S_O defect near the amorphous SiO2/1L MoS2 interface, a-SiO2 side, 3.2 Å from interface 2, site with 2 Si nearest neighbors; HSE06+D3(BJ) (remark: one site in one model; shallow levels aren't counted); stable charge state across the band gap of monolayer MoS2: 0.00 e
O vacancy near the interface of amorphous HfO2 on monolayer MoS2, a-HfO2 side, 5.0 Å from interface 2, site with 3 Hf nearest neighbors; HSE06+D3(BJ) (remark: one site in one model; shallow levels aren't counted; the defect moves or rebonds away from this site; a lower structure may be missing); stable charge state across the band gap of monolayer MoS2: 2 e